nitratine (NaNO3) (R-3c) / DFT-LDA / mean electron effective mass 2.27 electron masses
hexagonal SiO2 (#181), +4.5% uniaxial strain along [1-100], other dimensions held / GGA-PBE / mean electron effective mass 0.51 electron masses [measured: SiO2 (amorphous): electron mass 0.5 m_e (film, tunnelling effective mass, thermally grown thin oxide, Fowler-Nordheim tunnelling)]
cubic MgIr2O4 (#227), +3% biaxial strain in the (001) plane, other dimensions held / mBJ (remark: doubtful) / mean electron effective mass 0.78 electron masses
rhombohedral KSbO2 (#166) / GGA-PBE (remark: doubtful: the gap is so narrow that the bands may be inverted) / mean electron effective mass 0.37 electron masses
Hf3ZrS5Se3 (Cm), +1% biaxial strain in the (100) plane / rev-vdW-DF2 / mean electron effective mass 0.58 electron masses
tetragonal Y6InAlN8 (#111) / r2SCAN meta-GGA / mean electron effective mass 0.29 electron masses
rhombohedral InGa2AlO6 (#146) / GGA-PBEsol / mean electron effective mass 0.25 electron masses
Hf2Zr3O10 (R-3m), +3% biaxial strain in the (0001) plane, other dimensions held / RPBE / mean electron effective mass 0.97 electron masses
orthorhombic Hf3SiO8 (#71), -1.5% biaxial strain in the (100) plane / LAK / mean electron effective mass 0.96 electron masses
cubic Tl3NbSe4 (#217) / GGA-PBE / mean electron effective mass 1.21 electron masses
tetragonal GeSi2 (#119) / GLLB-SC (remark: doubtful) / mean electron effective mass 0.28 electron masses
rhombohedral Sc5AlN6 (#146), on the lattice of Ga5AlN6 / r2SCAN meta-GGA / mean electron effective mass 1.56 electron masses
Ga4SeS3, sheet, -1.6% uniaxial strain in its plane, at right angles to a shortest lattice vector / DFT-LDA / mean electron effective mass 0.29 electron masses
monoclinic Zn2CdGa2GeO8 (#8), -1% uniaxial strain along [010] / WC / mean electron effective mass 0.15 electron masses
trigonal HfZrSn2S8 (#156) / PBE+D3(BJ) / mean electron effective mass 0.63 electron masses
monoclinic GeSn2N4 (#6) / GGA-PBEsol / mean electron effective mass 0.14 electron masses